Relaxed structures from a DFT study of an N vacancy near the interface of SiO2 on GaN(1-100)

They can include metastable forms and reference structures, such as a clean host or a free molecule. Learned potentials proposed many of the starting structures, and made any amorphous part.

A periodic cell (Ga160H8N159O140Si70, charge -1), relaxed in HSE06:
537
Lattice="12.7344 10.3688 0 -12.7344 10.3688 0 -0.7418 0.9081 25.2844" pbc="T T T"
N -1.832 4.71 0.431
N -1.831 15.077 0.419
Ga -1.82 2.737 0.615
N 4.586 4.841 0.625
Ga 1.399 8.051 0.605
N -11.27 10.044 0.616
N 1.47 10.044 0.601
Ga -1.824 13.102 0.599
N 4.583 15.212 0.643
Ga 1.398 18.423 0.615
Ga 1.408 2.802 0.707
N -5.006 4.619 0.719
N 1.4 4.754 0.678
Ga -1.796 7.939 0.662
Ga -4.99 8.019 0.708
Ga 7.75 8.026 0.701
N -1.879 9.895 0.65
N 10.858 9.898 0.658
Ga 1.412 13.17 0.691
N -5.009 14.984 0.697
N 1.404 15.124 0.676
Ga -1.794 18.311 0.66
Ga -8.178 8.06 0.815
Ga 4.561 8.062 0.798
N -8.111 10.015 0.839
N 4.631 10.019 0.828
Ga -8.138 13.252 0.814
Ga 4.603 13.255 0.813
N -5.034 9.99 0.911
N 7.708 9.995 0.914
Ga -4.998 13.07 0.943
Ga 7.744 13.074 0.965
Ga -0.21 0.248 1.517
Ga -0.245 5.431 1.49
Ga -0.209 10.613 1.5
Ga -3.387 15.738 1.548
Ga -0.243 15.8 1.478
N -0.218 2.197 1.594
Ga -3.377 5.367 1.578
Ga 6.181 5.431 1.649
Ga 2.98 5.486 1.588
N -3.386 7.315 1.633
N -0.176 7.385 1.589
N -0.217 12.564 1.573
Ga 2.975 15.855 1.605
N -3.382 17.687 1.631
N -0.178 17.754 1.595
Ga -6.554 5.431 1.667
N -6.57 7.374 1.694
N 2.931 7.429 1.662
N 6.169 7.375 1.68
Ga -3.384 10.584 1.727
Ga 9.357 10.59 1.738
Ga -9.746 10.657 1.707
Ga 2.995 10.658 1.691
N -3.326 12.529 1.724
N 9.416 12.536 1.748
N -9.748 12.606 1.696
N 2.989 12.609 1.686
N 2.924 17.797 1.679
Ga -6.584 10.64 1.845
Ga 6.155 10.643 1.841
N -6.615 12.579 1.835
N 6.12 12.582 1.842
Ga -0.217 2.835 3.44
N -0.218 4.796 3.361
N 2.994 4.815 3.415
Ga -0.193 8.013 3.429
N -0.2 9.98 3.373
Ga -0.218 13.199 3.416
N -3.375 15.146 3.414
N -0.221 15.162 3.35
N 2.98 15.186 3.44
Ga -0.198 18.384 3.434
N -0.206 20.349 3.389
Ga -3.345 2.833 3.549
Ga 2.967 2.861 3.519
N -3.352 4.785 3.458
Ga -9.789 8.03 3.512
Ga -6.569 8.002 3.534
Ga -3.374 7.969 3.474
Ga 2.955 8.032 3.493
Ga 6.17 8.004 3.52
Ga 9.362 7.978 3.472
N -3.379 9.93 3.525
N 9.364 9.937 3.536
N -9.77 9.986 3.511
N 2.976 9.991 3.494
Ga -3.358 13.193 3.521
Ga 2.975 13.23 3.507
N -6.564 15.172 3.482
N 6.168 15.176 3.504
N -6.584 9.951 3.615
N 6.158 9.954 3.609
Ga -6.58 13.223 3.61
Ga 6.16 13.227 3.618
Ga 1.376 5.437 4.329
Ga -1.781 15.79 4.35
Ga 1.359 15.803 4.346
N -1.761 2.201 4.448
N 1.358 2.21 4.399
Ga -4.947 5.425 4.409
Ga -1.742 5.426 4.421
Ga 4.564 5.445 4.388
N -8.191 7.391 4.428
N -4.965 7.369 4.425
N -1.767 7.376 4.385
N 1.374 7.392 4.397
N 4.553 7.393 4.412
N 7.773 7.368 4.415
Ga -11.383 10.627 4.391
Ga -1.768 10.596 4.38
Ga 1.362 10.628 4.365
Ga 10.97 10.609 4.406
N -4.953 12.554 4.444
N -1.767 12.554 4.404
N 1.363 12.584 4.373
Ga -4.954 15.791 4.387
Ga 4.558 15.815 4.409
N -1.769 17.741 4.394
N 1.359 17.756 4.42
Ga -8.193 10.618 4.466
Ga -4.959 10.594 4.458
Ga 4.549 10.622 4.457
Ga 7.778 10.602 4.459
N -8.191 12.572 4.456
N 4.544 12.577 4.459
N 7.782 12.561 4.455
N 1.433 4.792 6.14
Ga 1.352 2.852 6.249
N -4.948 4.786 6.242
N 4.598 4.794 6.213
Ga -1.773 8.014 6.227
Ga 1.394 8.042 6.232
N -11.382 9.985 6.23
N -1.788 9.975 6.214
N 1.384 9.997 6.2
N 10.96 9.968 6.239
Ga -1.791 13.187 6.236
Ga 1.365 13.203 6.217
N -4.955 15.146 6.221
N -1.788 15.145 6.195
N 1.369 15.16 6.192
N 4.567 15.169 6.242
Ga -1.77 18.382 6.241
Ga -1.769 2.871 6.288
N -1.688 4.826 6.304
Ga -8.187 8.015 6.274
Ga -4.967 8.001 6.268
Ga 4.561 8.02 6.258
Ga 7.768 8.008 6.256
N -8.193 9.964 6.277
N -4.976 9.955 6.277
N 4.556 9.973 6.267
N 7.764 9.959 6.275
Ga -8.181 13.211 6.274
Ga -4.964 13.192 6.27
Ga 4.558 13.216 6.277
Ga 7.777 13.202 6.283
Ga 1.366 18.396 6.26
Ga 2.992 5.43 7.113
N -3.36 7.363 7.149
N -9.781 12.56 7.139
N -0.211 12.554 7.149
N 2.955 12.573 7.143
Ga -6.549 15.789 7.142
Ga -3.367 15.778 7.147
Ga -0.213 15.788 7.147
Ga 2.954 15.802 7.141
N -3.361 17.728 7.148
Ga -0.214 0.274 7.196
N -0.22 2.235 7.231
Ga -6.554 5.422 7.159
Ga -3.334 5.408 7.179
N -6.584 7.372 7.167
N 2.973 7.392 7.183
N 6.162 7.373 7.158
N -0.187 7.465 7.16
Ga -9.792 10.613 7.166
Ga -6.585 10.599 7.161
Ga -3.369 10.587 7.162
Ga -0.203 10.591 7.152
Ga 2.958 10.619 7.155
Ga 6.157 10.607 7.162
Ga 9.366 10.6 7.165
N -3.376 12.548 7.18
N -6.569 12.556 7.156
N 6.164 12.565 7.166
N 9.359 12.553 7.19
N -0.197 17.738 7.206
N 2.95 17.756 7.204
Ga 0.012 5.508 7.319
N 3.035 4.778 8.929
N -3.44 4.74 9.001
Ga -3.329 7.949 8.993
Ga -6.589 8.004 9.005
Ga -0.163 7.997 9.041
Ga 2.974 8.037 9.041
Ga 6.149 8.007 8.998
N -3.377 9.928 8.988
N 9.323 9.928 8.982
N -9.802 9.974 8.995
N -6.597 9.954 8.98
N -0.208 9.96 8.984
N 2.961 9.982 8.978
N 6.137 9.955 8.979
Ga -9.803 13.208 8.958
Ga -6.577 13.194 8.985
Ga -3.396 13.187 9.017
Ga -0.228 13.189 8.976
Ga 2.95 13.201 8.969
Ga 6.147 13.205 8.998
Ga 9.299 13.161 9.041
N -6.537 15.146 8.976
N -3.374 15.137 8.989
N -0.222 15.148 8.987
N 2.945 15.159 8.97
N 6.149 15.157 8.996
Ga -3.372 18.355 8.982
N -0.23 20.312 9.003
Ga -0.413 2.951 9.096
Ga -0.185 18.373 9.06
Ga 2.946 18.398 9.061
Ga 1.33 5.522 9.627
N 1.3 2.208 9.816
Ga 4.583 5.431 9.85
Ga -1.746 5.145 9.918
Ga -4.98 5.388 9.947
N -1.735 7.224 9.915
N -4.968 7.341 9.856
N 7.763 7.336 9.858
Ga 10.904 10.538 9.931
Ga -11.393 10.609 9.924
Ga -8.196 10.586 9.9
Ga -4.995 10.596 9.863
Ga -1.79 10.588 9.896
Ga 1.376 10.566 9.928
Ga 4.547 10.591 9.904
Ga 7.725 10.603 9.878
N -8.183 12.541 9.851
N 1.362 12.537 9.857
N -4.999 12.557 9.942
N -1.806 12.552 9.933
N 4.549 12.551 9.87
Ga -4.958 15.754 9.929
Ga -1.805 15.764 9.947
Ga 1.363 15.812 9.908
Ga 4.544 15.805 9.877
N -1.931 2.07 10.015
N -8.192 7.388 9.977
N 4.563 7.384 9.964
N 7.693 12.554 9.967
N -1.786 17.716 9.952
N 1.437 7.457 10.075
N 1.395 17.755 10.08
N 1.304 4.865 11.53
Ga 1.332 2.902 11.579
Ga -4.968 8.016 11.636
Ga 7.765 8.014 11.64
Ga -8.201 13.209 11.643
Ga 1.362 13.221 11.635
N 4.559 4.794 11.651
Ga -1.773 7.931 11.723
N -11.366 9.929 11.747
N -1.792 9.9 11.697
N 4.523 9.949 11.721
N -8.216 9.954 11.72
N -5.027 9.961 11.664
N 7.707 9.955 11.675
Ga 4.538 13.206 11.668
N 1.349 15.186 11.716
N 4.542 15.164 11.68
Ga -1.846 2.801 11.811
N -1.884 4.745 11.846
N -4.977 4.754 11.808
Ga -8.169 8.02 11.841
Ga 4.568 8.014 11.828
N 1.38 9.937 11.757
N 10.931 9.905 11.753
Ga -5.031 13.179 11.803
Ga -1.805 13.198 11.767
Ga 7.69 13.18 11.826
N -4.955 15.122 11.79
N -1.837 15.146 11.799
Ga -1.787 18.339 11.781
Ga 1.41 8.01 11.986
Ga 1.399 18.378 12.006
Ga 2.928 5.416 12.523
N -9.823 12.604 12.472
N 2.935 12.588 12.52
N -0.179 2.133 12.601
N -6.496 7.323 12.603
N 6.241 7.318 12.598
N -3.42 7.401 12.63
Ga -3.409 10.546 12.564
Ga 9.307 10.552 12.602
N -3.405 12.484 12.623
N -0.182 12.492 12.606
Ga -6.603 15.733 12.633
N -3.428 17.761 12.649
Ga -0.226 5.351 12.667
Ga -6.613 10.537 12.652
Ga -0.219 10.516 12.673
Ga 6.12 10.526 12.666
Ga -9.796 10.626 12.694
Ga 2.951 10.605 12.713
N -6.661 12.501 12.716
N 6.065 12.491 12.736
N 9.29 12.479 12.686
Ga -0.223 15.719 12.747
Ga 6.127 15.732 12.655
Ga 2.967 15.768 12.656
Ga -0.215 20.903 12.688
Ga -3.418 5.419 12.821
Ga -3.405 15.785 12.804
N -0.243 7.303 12.878
N -0.246 17.672 12.908
N 3.092 7.354 13.074
N 3.094 17.73 13.103
H -3.373 12.743 13.609
H 9.301 12.744 13.67
O 2.805 4.47 14.037
Si -9.878 13.257 14.102
Si 0.032 2.772 14.215
O -0.16 4.353 14.194
Si 6.362 7.94 14.243
Si -6.364 7.962 14.242
Si -3.515 8.163 14.23
O -6.644 9.531 14.177
O 6.084 9.51 14.185
O -0.239 9.589 14.249
O 9.135 9.741 14.197
O -3.566 9.756 14.169
H -9.849 10.303 14.181
H 2.892 10.274 14.197
Si 0.02 13.107 14.233
Si 2.872 13.218 14.16
O -0.201 14.686 14.245
O -6.739 14.773 14.167
O 2.855 14.802 14.156
O 5.954 14.763 14.185
Si -7.002 13.211 14.313
Si 5.728 13.194 14.335
Si -3.531 18.519 14.253
O -0.231 19.969 14.266
Si -0.59 8.048 14.481
Si -0.593 18.433 14.506
O -3.321 5.051 14.612
O -3.266 15.406 14.588
O 1.497 2.311 14.764
O 1.487 12.648 14.776
O 4.245 12.713 14.828
O -8.503 12.776 14.781
O 5.199 7.049 14.925
O -7.526 7.081 14.941
Si 3.621 7.438 14.853
O -4.907 7.599 14.872
O 7.814 7.569 14.884
O -2.132 7.729 14.916
Si 3.632 17.849 14.875
O -2.136 18.107 14.932
O -1.091 1.966 15.051
O -1.104 12.286 15.052
O -6.128 12.523 15.453
O 6.637 12.522 15.456
O 0.156 7.37 15.737
O -9.054 8.912 15.678
O 3.67 8.87 15.663
O 2.849 6.405 15.823
O 2.853 16.814 15.836
O 0.155 17.746 15.754
Si -3.405 4.727 16.177
Si -3.386 15.084 16.154
O -4.85 14.509 16.479
O 7.879 14.503 16.535
Si -1.374 2.33 16.592
O -2.356 3.576 16.61
Si -1.384 12.667 16.59
O -2.364 13.915 16.6
Si -5.494 13.091 16.818
Si 7.236 13.078 16.841
O -4.514 11.876 17.151
O 8.212 11.858 17.172
O 0.025 2.732 17.276
O -3.171 5.887 17.274
Si 3.888 9.129 17.264
Si -8.843 9.157 17.282
O 0.017 13.086 17.26
O -3.148 16.239 17.259
Si 0.089 7.568 17.352
O -1.983 11.41 17.402
O 10.757 11.432 17.387
Si 0.095 17.943 17.37
Si 2.776 6.388 17.451
Si 2.787 16.779 17.463
O 0.393 9.141 17.57
O 2.79 10.264 17.629
O 0.397 19.515 17.59
O -9.947 10.283 17.651
O 1.236 6.566 17.907
O 3.621 7.678 17.946
O 1.246 16.946 17.923
O -9.105 7.701 17.958
O -7.457 9.627 18.003
O 5.273 9.601 17.989
O 3.402 5.072 18.143
O 6.261 13.342 18.084
O -6.442 13.374 18.078
O 3.416 15.461 18.148
O -1.257 7.27 18.171
Si -3.392 11.473 18.195
Si 9.357 11.466 18.195
O -1.254 17.639 18.178
Si -11.298 9.975 18.487
Si 1.437 9.967 18.465
Si -2.628 6.554 18.632
Si -2.623 16.911 18.623
Si 0.429 2.495 18.818
O 9.052 10.04 18.805
O -3.729 10.058 18.814
Si 0.435 12.859 18.799
O 0.812 11.318 19.041
O 1.65 3.439 19.142
O -11.933 11.321 19.061
O 1.659 13.805 19.1
O -3.787 17.899 19.141
O -3.787 7.547 19.151
Si 3.101 4.022 19.346
O -3.313 12.631 19.324
O 9.419 12.619 19.329
O -8.576 13.185 19.404
Si 3.09 14.42 19.354
Si -6.99 12.95 19.524
Si 5.738 12.941 19.546
O 4.159 13.231 19.47
Si 5.622 9.847 19.58
Si -7.107 9.871 19.594
O 1.839 8.995 19.666
O 1.849 19.366 19.682
O -0.78 2.934 19.773
Si 8.561 8.92 19.838
O -6.671 11.407 19.813
O 6.022 11.389 19.82
O -0.768 13.299 19.761
O -2.309 5.628 19.947
Si -4.189 8.93 19.85
O -2.302 15.984 19.936
O 6.945 9.001 20.028
O -5.805 8.999 20.052
Si -2.14 2.405 20.434
Si -2.13 12.774 20.423
O -8.429 9.623 20.518
O 4.31 9.564 20.508
O -6.339 13.795 20.749
O 3.129 4.696 20.803
Si -9.806 8.814 20.849
Si 2.915 8.783 20.828
O 6.434 13.763 20.764
O 3.048 15.126 20.796
O 3.32 7.245 20.925
O -1.846 11.293 20.959
O 10.882 11.295 20.975
O 3.38 17.662 20.967
O -4.573 5.34 21.171
O 5.485 5.826 21.223
O -3.32 9.125 21.22
O 9.421 9.114 21.215
O -4.563 15.702 21.161
O 5.462 16.138 21.225
Si -2.972 5.096 21.335
Si -2.962 15.46 21.328
O -2.644 3.515 21.484
Si 3.888 5.895 21.528
O -2.627 13.88 21.481
Si -6.037 15.164 21.547
Si 3.873 16.271 21.543
Si 6.698 15.142 21.56
O -0.679 9.007 21.779
Si -2.025 9.928 21.798
O -0.677 19.379 21.787
Si -2.027 20.293 21.805
O -10.677 9.194 22.143
O 2.058 9.173 22.13
O -2.388 5.769 22.722
O -2.381 16.14 22.712
Si 0.585 9.309 22.788
Si 0.582 19.686 22.799
O 3.499 5.796 23.106
O -12.424 10.899 23.133
O 0.323 10.894 23.116
O 3.487 16.162 23.122
O -6.023 15.056 23.169
O 6.714 15.051 23.183
O -2.206 10.438 23.312
O 10.522 10.43 23.321
O -4.522 11.047 23.837
O 8.219 11.061 23.838
O -7.308 11.077 23.901
O 5.44 11.091 23.898
O -10.107 11.271 23.864
O 2.639 11.275 23.851
O -4.452 16.979 23.949
O -4.457 6.609 23.962
Si -2.853 6.468 24.12
O -7.097 6.811 24.141
O 5.643 6.824 24.129
O 0.56 8.45 24.148
Si -2.848 16.838 24.11
O 0.561 18.822 24.158
Si -5.823 5.854 24.271
Si -2.99 11.409 24.296
Si 9.751 11.414 24.303
Si -11.638 11.671 24.282
Si 1.105 11.669 24.266
Si -5.823 16.229 24.255
O -2.636 2.606 24.385
O 0.79 2.864 24.386
Si 4.053 6.625 24.366
O -2.291 7.927 24.381
O -2.647 12.972 24.372
O 0.798 13.23 24.372
Si 4.048 16.99 24.381
O -2.286 18.295 24.381
O -9.244 8.1 24.531
O 3.494 8.103 24.516
H -5.696 8.734 24.477
H 7.055 8.743 24.47
Si -8.704 11.676 24.517
Si 4.04 11.683 24.509
Si -5.874 11.541 24.555
Si 6.87 11.553 24.56
O -8.658 13.268 24.557
O 4.084 13.275 24.554
O -5.784 13.112 24.665
O 6.963 13.123 24.684
H 0.68 5.99 24.995
H 0.696 16.368 24.997
